First-principles data

Task: estimate the r²SCAN+rVV10 result for BaCaNi3 intermetallic (space group P3m1).
Answer: theoretical layer band gap 0.00 eV

Task: estimate the HSE06 hybrid DFT result for DyCl3 (space group Cmcm) (remark: 4f levels left out).
Answer: theoretical layer band gap 5.19 eV